ZrBe2GeN4(001) surface (I-42m, no. 121) by r2SCAN meta-GGA (remark: may be polar) -> surface energy per unit area 4.22 J m-2
Ti3AlSi3O12N(10-10) surface (R3, no. 146) by r2SCAN meta-GGA -> surface energy per unit area 1.49 J m-2
PbPdTi(201) surface (P-4, no. 81) by r2SCAN meta-GGA (remark: may be polar) -> surface energy per unit area 1.31 J m-2
Mo3C2 (C2/m), (131) surface by r2SCAN meta-GGA -> surface energy per unit area 1.70 J m-2
TaAl2LiN4(110) surface (Pmn21, no. 31) by r2SCAN meta-GGA -> surface energy per unit area 1.60 J m-2
TaVRe2 (Fm-3m), (110) surface by r2SCAN meta-GGA -> surface energy per unit area 3.39 J m-2
Zr2N(210) surface (P42/mnm, no. 136) by r2SCAN meta-GGA -> surface energy per unit area 2.03 J m-2
Se8S(11-1) surface (C2, no. 5) by r2SCAN+rVV10 -> surface energy per unit area 0.21 J m-2
SnNa2GeI3Br3(10-1) surface (P21/m, no. 11) by r2SCAN+rVV10 -> surface energy per unit area 0.14 J m-2
perovskite sodium magnesium fluoride(100) surface (Pnma, no. 62) by r2SCAN meta-GGA -> surface energy per unit area 0.81 J m-2
TaZrMnK5O5F6(001) surface (P4/nmm, no. 129) by r2SCAN+U+rVV10 -> surface energy per unit area 0.30 J m-2
FLiBe (Li2BeF4) (Cmcm, no. 63), (110) surface by r2SCAN meta-GGA -> surface energy per unit area 0.44 J m-2
ZnNiErSi2(112) surface (I-4m2, no. 119), ISPIN = 1 by r2SCAN meta-GGA -> surface energy per unit area 1.47 J m-2
PbSb2O6-type calcium metaantimonate(0001) surface (P-31m, no. 162) by r2SCAN meta-GGA -> surface energy per unit area 0.92 J m-2
gamma-tungsten(VI) oxide(010) surface by r2SCAN meta-GGA -> surface energy per unit area 0.62 J m-2
LiZr3TaN6 (Ia-3), (100) surface by r2SCAN meta-GGA -> surface energy per unit area 1.47 J m-2
L12 lanthanum tristannide(110) surface (Pm-3m, no. 221) by r2SCAN meta-GGA -> surface energy per unit area 0.65 J m-2
Ir8V2Nb3Ta3Ge8(014) surface (Pmm2, no. 25) by r2SCAN meta-GGA (remark: may be polar) -> surface energy per unit area 2.12 J m-2
PtLi2Si(331) surface (F-43m, no. 216) by r2SCAN meta-GGA -> surface energy per unit area 0.92 J m-2
OsTiP(20-21) surface (P-62m, no. 189) by r2SCAN+rVV10 -> surface energy per unit area 2.16 J m-2
WBe3N4(211) surface (P-43m, no. 215) by r2SCAN meta-GGA (remark: may be polar) -> surface energy per unit area 2.55 J m-2
Ru3Ti2Sc(101) surface (P4/mmm, no. 123) by DFT (PBEsol) -> surface energy per unit area 2.79 J m-2
Sc3SiS2(130) surface (Immm, no. 71) by r2SCAN meta-GGA -> surface energy per unit area 0.74 J m-2
Ga8AuMg2(112) surface (P4/mmm, no. 123) by r2SCAN meta-GGA -> surface energy per unit area 0.56 J m-2